Calculated properties

| Formula | Space group | Theory | Atomic volume [Å³/atom] |
|---|---|---|---|
| Sn3PbSe2Te2 | Imm2 | r2SCAN | 30.8 |